With r²SCAN+rVV10, we obtain for a Co-for-Bi substitution in rhombohedral Bi2Te3 a distance between Co and its nearest neighbor Te in the -1 charge state of 2.78 Å, a cobalt displacement from the lattice site in the -1 charge state of 0.17 Å, a distance between Co and its nearest neighbor Te in the -2 charge state of 2.65 Å and a cobalt displacement from the lattice site in the -2 charge state of 0.26 Å.